| crystal | system | theory | remark | E_vac − E_VBM [eV] |
|---|---|---|---|---|
| InAlGaSe2S | sheet | HSE06@PBE | doubtful | 6.28 |